Simulation summary

Compound, Symmetry, Theory, Result
CoAu4Zn5, P4/mmm, r²SCAN, density of electronic states at ε_F 0.21 per eV per atom
intermetallic Mg2Ni2RuZn5, No. 127, r²SCAN, density of electronic states at ε_F 0.29 per eV per atom
intermetallic FeNi3, No. 166, r²SCAN, bulk elastic modulus 206 GPa
BaO6Sr2Te, No. 148, r²SCAN, Te–O nearest-neighbor distance 1.94 Å; Sr–O nearest-neighbor distance 2.50 Å; Ba–O nearest-neighbor distance 2.61 Å